{"compound": "Cd4MgHgSe4Te2", "space_group": "Pmm2", "system": "1 + 1 superlattice", "method": "MS2", "remark": "doubtful: it includes the strain energy of another functional's geometry", "ΔEf [eV per atom]": -0.56}